DFT (PBEsol) predicts that LaBaNaBr6 in #143 ((0001) in-plane biaxial strain of -0.5%) has a mean atomic volume of 30 Å^3/atom.